beta-Ga2O3, C–Be complex (C_O–Be_Ga), charge +3, Ga position with CN 6 and d(Ga–O) = 1.94–2.07 Å, plus O position with CN 4 and d(O–Ga) = 1.87–2.07 Å by DFT (r2SCAN) => 2-atom average of the Ga net atomic charge (Bader) at 3.2 Å from the defect center 1.98 e, Bader effective charge of an individual O atom at a distance of 3.5 Å from the defect center -1.38 e, Bader effective charge of an individual O atom at a distance of 3.6 Å from the defect center -1.27 e, 2-atom average of the Ga net atomic charge (Bader) at 3.7 Å from the defect center 1.89 e, Bader effective charge of an individual O atom at a distance of 4.0 Å from the defect center -1.29 e